First-principles data

Formula  System  Theory  Remark  Result
amorphous SiO2 surface with a coverage of 4.1 OH/nm²  etch step (*O)2Si(OH)2 + H2O(g) + NH3(g) → (*O)Si(OH)3 + *OH + NH3(g) (H2O breaking the Si-O back bond, with NH3 as the proton's relay; once the site has reacted with 1 H2O), initial d(Si-O) = 1.61, 1.63, 1.63, 1.63 Å at the reacting Si, 1.63 Å bond broken, cell area 1.45 nm²  HSE06-D3(BJ)//r2SCAN+rVV10  not checked against measurements; one patch of a glass that a learned potential made; one site of one small amorphous model; the surface is metastable, as it has a lower form  energy of co-adsorption of both molecules prior to reaction (exothermic negative) -1.59 eV; energy of reaction for infinitely separated reactants and products -0.16 eV; ΔE_rxn (separated reactants → separated products, best site found) -0.33 eV; energy of the adsorbed products relative to the separated reactants -0.71 eV; desorption energy of the gas-phase product 0.55 eV
Si(111) terminated with one H per outermost Si atom  etch step (*Si)2Si(OH)2 + H2O(g) + NH3(g) → (*Si)Si(OH)3 + *SiH + NH3(g) (H2O breaking the Si-Si back bond, with NH3 as the proton's relay; once the site has reacted with 1 H2O), 1.15 nm² surface cell  HSE06-D3(BJ)//r2SCAN+rVV10 with a ωB97M-V cluster correction  not checked against measurements  E_ads of both molecules together before reaction (negative if bound) -0.92 eV; reaction energy at infinite separation of both reactants and products -0.87 eV; reaction energy before product desorption, relative to the separated reactants -1.39 eV; product desorption energy 0.52 eV
β-Si3N4(0001) with 6.0 NH2 and 6.0 NH per nm²  etch step (*N)SnF3 + HF(g) + H2O(g) → *NH + H2O(g) + SnF4(g) (HF breaking the last Sn-N back bond, with H2O as the proton's relay; once the site has reacted with 2 HF; Sn in place of the reacting Si atom; the site also has a dative bond to *NH; the site also has a dative bond to *NH2), 1.50 nm² cell  r2SCAN+rVV10  not checked against measurements  energy of co-adsorption of both molecules prior to reaction (exothermic negative) -1.31 eV; energy of reaction for infinitely separated reactants and products 1.44 eV; ΔE_rxn (separated reactants → separated products, best site found) 1.31 eV; energy of the adsorbed products relative to the separated reactants -1.78 eV; desorption energy E_des of both gas-phase products 3.21 eV